Computed values

Ta₂NbVO₁₀ in Amm2, Mo-on-Ta substitution (site 1 of 2), 1-in-4 replacement by r2SCAN → net spin magnetisation per cell 1 μ_B, maximum atom-resolved spin moment 0.250 μ_B
Co₂WSi₃ in P-4m2, neutral Co antisite on the Si site (site 2 of 3), simulation box of 24 atoms by mTASK (remark: doubtful: the moment doesn't fit the electron count, so bands are partly filled on this k-mesh) → net spin magnetisation per cell 3.273 μ_B, maximum atom-resolved spin moment 2.218 μ_B
CaTi2O4-type magnesium aluminate, Hg-on-Al substitution, 1-in-12 replacement by r²SCAN+D3(BJ)-ATM → net spin magnetisation per cell 1 μ_B, maximum atom-resolved spin moment 0.240 μ_B
Sn₃S₄Se₂ in P3m1, Sb-on-Se substitution (site 1 of 2), 12.5% Sb doping by r²SCAN+D3(BJ)-ATM (remark: doubtful: the moment doesn't fit the electron count, so bands are partly filled on this k-mesh) → net spin magnetisation per cell 0.778 μ_B, maximum atom-resolved spin moment 0.223 μ_B